Calculated properties

reaction Ru(dmpd)2* → Ru(CH3C(CH)CHC(CH2)CH3)(dmpd)* + H* on Ru(0001), dmpd: 2,4-dimethylpentadienyl; harmonic transition-state theory on optB88-vdW//rev-vdW-DF2 (remark: the same calculation in rev-vdW-DF2 missed its lab check on barriers; the barrier may be too low, as DFT didn't follow the whole path; no saddle, as the path falls straight to the products); log10(k1/s⁻¹), forward step, T = 200 °C: 13.0; log10(k1/s⁻¹), forward step, T = 300 °C: 13.0; log10(k1/s⁻¹), forward step, T = 400 °C: 13.0; log10 of the reverse reaction rate per site in s⁻¹ at unit coverages and 300 °C: -15.1; log₁₀ of the surface reaction probability per collision from the gas phase at 300 °C: 0.0
dissociation of adsorbed MoOBr into adsorbed MoO and Br on Mo(321); harmonic transition-state theory on r2SCAN+rVV10//rev-vdW-DF2 (remark: the same calculation in rev-vdW-DF2 missed its lab check on barriers); log10(k1/s⁻¹), forward step, T = 200 °C: 12.2; log10(k1/s⁻¹), forward step, T = 300 °C: 12.2; log10(k1/s⁻¹), forward step, T = 400 °C: 12.2; log10 of the reverse reaction rate per site in s⁻¹ at unit coverages and 300 °C: 8.8